DFT results

compound; space group; system; method; remark; result
GaTa₂Sc₂As; F222; (110) surface, film thickness 11.4 Å; r2SCAN; -; surface energy 1.91 J/m2
C15 Laves phase Pd₂Ba; -; neutral palladium vacancy, 24-atom cell, Pd-rich growth conditions; r2SCAN; -; formation energy 1.61 eV
GaBP₂; R3m; indium-for-gallium substitution, on 1 of 7 sublattice sites; PBEsol; doubtful: it includes the strain energy of another functional's geometry; substitution energy 1.37 eV
B2 TiRu; Pm-3m; neutral Ru vacancy, 32-atom cell; WC; -; density of states within about 0.4 eV of the Fermi level 0.387 states/eV per atom